Relaxed structures from a DFT study of PH adsorbed on Al-terminated Ni2Al3(10-11)

They can include metastable forms and reference structures, such as a clean host or a free molecule. Learned potentials proposed many of the starting structures, and made any amorphous part.

A slab (Al60HNi30P), relaxed in rev-vdW-DF2 with the first 50 atoms held:
92
Lattice="11.7163 0 0 -5.5533 10.3166 0 0 0 25" pbc="T T F"
Al 5.361 1.13 6
Al 1.908 3.193 6
Al -1.546 5.256 6
Al 6.716 7.32 6
Al 3.262 9.383 6
Al 2.685 0.572 6.107
Al 8.154 1.882 6.054
Al -0.769 2.635 6.107
Al 4.7 3.946 6.054
Al 7.493 4.698 6.107
Al 1.246 6.009 6.054
Al 4.039 6.762 6.107
Al -2.208 8.072 6.054
Al 0.585 8.825 6.107
Al 6.055 10.136 6.054
Ni 9.837 0.777 7.418
Ni 6.383 2.841 7.418
Ni 2.929 4.904 7.418
Ni -0.524 6.967 7.418
Ni -3.978 9.031 7.418
Ni 7.162 0.221 7.528
Ni 3.708 2.284 7.528
Ni 0.254 4.348 7.528
Ni -3.2 6.411 7.528
Ni 5.063 8.474 7.528
Al 2.598 0.427 8.839
Al -0.856 2.49 8.839
Al 7.407 4.553 8.839
Al 3.953 6.617 8.839
Al 0.499 8.68 8.839
Al 5.391 1.179 8.892
Al 8.184 1.932 8.946
Al 1.937 3.243 8.892
Al 4.73 3.995 8.946
Al -1.517 5.306 8.892
Al 1.276 6.059 8.946
Al 6.746 7.369 8.892
Al -2.178 8.122 8.946
Al 3.292 9.433 8.892
Al 6.085 10.185 8.946
Ni 7.074 0.074 10.257
Ni 3.62 2.138 10.257
Ni 0.166 4.201 10.257
Ni -3.287 6.264 10.257
Ni 4.975 8.328 10.257
Ni 0.945 1.582 10.366
Ni 9.207 3.645 10.366
Ni 5.753 5.708 10.366
Ni 2.299 7.771 10.366
Ni -1.155 9.835 10.366
Al 8.096 1.8 11.645
Al 1.202 5.919 11.645
Al -2.256 7.985 11.635
Al 6.001 10.051 11.635
Al 2.619 0.461 11.724
Al -0.844 2.515 11.715
Al 4.644 3.852 11.668
Al 7.424 4.565 11.709
Al 3.955 6.637 11.708
Al 0.515 8.702 11.715
Al 5.41 1.226 11.772
Al 1.969 3.281 11.772
Al -1.49 5.346 11.758
Al 6.767 7.405 11.757
Al 3.314 9.475 11.758
Ni 0.837 1.39 13.179
Ni 9.119 3.465 13.19
Ni 5.663 5.557 13.165
Ni 2.183 7.609 13.19
Ni -3.954 9.072 13.248
Ni -1.272 9.649 13.179
Ni 9.862 0.858 13.262
Ni 6.425 2.927 13.256
Ni 2.986 4.981 13.256
Ni -0.465 7.027 13.262
Al 7.999 1.671 14.449
Al 1.134 5.773 14.449
Al -2.365 7.777 14.41
Al 5.87 9.857 14.41
Al 2.627 0.475 14.484
Al 5.388 1.088 14.487
Al -0.737 2.642 14.498
Al 1.858 3.197 14.488
Al 4.65 3.861 14.514
Al 7.543 4.752 14.474
Al -1.517 5.21 14.459
Al 4.062 6.83 14.474
Al 6.697 7.289 14.482
Al 0.576 8.857 14.498
Al 3.207 9.386 14.459
P 3.623 2.142 15.928
H 3.59 2.087 17.36

A slab (Al60HNi30P), relaxed in rev-vdW-DF2 with the first 50 atoms held:
92
Lattice="11.7163 0 0 -5.5533 10.3166 0 0 0 25" pbc="T T F"
Al 5.361 1.13 6
Al 1.908 3.193 6
Al -1.546 5.256 6
Al 6.716 7.32 6
Al 3.262 9.383 6
Al 2.685 0.572 6.107
Al 8.154 1.882 6.054
Al -0.769 2.635 6.107
Al 4.7 3.946 6.054
Al 7.493 4.698 6.107
Al 1.246 6.009 6.054
Al 4.039 6.762 6.107
Al -2.208 8.072 6.054
Al 0.585 8.825 6.107
Al 6.055 10.136 6.054
Ni 9.837 0.777 7.418
Ni 6.383 2.841 7.418
Ni 2.929 4.904 7.418
Ni -0.524 6.967 7.418
Ni -3.978 9.031 7.418
Ni 7.162 0.221 7.528
Ni 3.708 2.284 7.528
Ni 0.254 4.348 7.528
Ni -3.2 6.411 7.528
Ni 5.063 8.474 7.528
Al 2.598 0.427 8.839
Al -0.856 2.49 8.839
Al 7.407 4.553 8.839
Al 3.953 6.617 8.839
Al 0.499 8.68 8.839
Al 5.391 1.179 8.892
Al 8.184 1.932 8.946
Al 1.937 3.243 8.892
Al 4.73 3.995 8.946
Al -1.517 5.306 8.892
Al 1.276 6.059 8.946
Al 6.746 7.369 8.892
Al -2.178 8.122 8.946
Al 3.292 9.433 8.892
Al 6.085 10.185 8.946
Ni 7.074 0.074 10.257
Ni 3.62 2.138 10.257
Ni 0.166 4.201 10.257
Ni -3.287 6.264 10.257
Ni 4.975 8.328 10.257
Ni 0.945 1.582 10.366
Ni 9.207 3.645 10.366
Ni 5.753 5.708 10.366
Ni 2.299 7.771 10.366
Ni -1.155 9.835 10.366
Al 8.102 1.81 11.641
Al 1.208 5.929 11.641
Al 2.622 0.467 11.733
Al -0.856 2.503 11.708
Al 4.634 3.834 11.671
Al 7.444 4.573 11.72
Al 3.953 6.659 11.72
Al 6.779 7.425 11.739
Al -2.25 7.987 11.653
Al 0.511 8.686 11.708
Al 6 10.058 11.653
Al 5.43 1.209 11.759
Al 1.945 3.291 11.759
Al -1.476 5.339 11.781
Al 3.301 9.484 11.781
Ni 5.667 5.564 13.012
Ni 0.842 1.402 13.216
Ni 6.409 2.929 13.239
Ni 2.995 4.968 13.239
Ni -1.264 9.66 13.216
Ni 9.886 0.876 13.277
Ni 9.079 3.441 13.268
Ni -0.461 7.057 13.277
Ni 2.18 7.562 13.268
Ni -3.93 9.111 13.257
Al 5.22 1.232 14.449
Al 7.908 1.52 14.38
Al -0.659 2.785 14.436
Al 2.065 3.116 14.449
Al 1.044 5.62 14.38
Al 6.697 7.288 14.446
Al -2.371 7.806 14.431
Al 0.665 8.993 14.436
Al 5.898 9.865 14.431
Al 2.666 0.541 14.535
Al 7.433 4.715 14.534
Al -1.645 5.28 14.484
Al 4.082 6.716 14.534
Al 3.33 9.307 14.484
Al 4.689 3.926 14.61
P 5.711 5.637 16.155
H 5.707 5.632 17.606
